DFT results

Compound	Symmetry	Theory	Result
Ga4SbAsP2	Pc, #7	r2SCAN+rVV10	shear modulus 48 GPa; Young's modulus 119 GPa
HgRbF3	Pnma, #62	HSE	computed least direct gap 4.05 eV; density 6.08 g/cm³; energy above competing phases 25 meV/atom